Within GAM, Ta5Nb3N12 in Pm (remark: doubtful: it includes the strain energy of another functional's geometry) is found to have a ΔE_mix vs. Pnma Ta₂N₃ and Pnma Nb₂N₃ of -10.81 meV per atom.